DFT results

## Ag3NO3Se (R3c), Sb substituting for Ag, 1 in 12
DFT-r2SCAN results
cell parameter along the c axis: 11.83 Å
⟨dNN⟩ (dopant site, 2-fold coordination): 2.185 Å
change in average atomic volume: 2.653 %

## A15 V3Sb (No. 223), bismuth-on-antimony substitution, on 1 of 8 sublattice sites
DFT-HSE06 results
mean density of states in a window of roughly ±0.4 eV centred on EF: 0.345 states/eV per atom

## Fe-Pt-Ni compound Fe2PtNi (No. 139), (100) face, d_slab = 7.3 Å
BEEF-vdW results
total magnetic moment per atom: 1.72 μB/atom

## Mn-Al compound Mn2Al (No. 69)
DFT-r2SCAN results
mean atomic volume: 11.3 Å^3/atom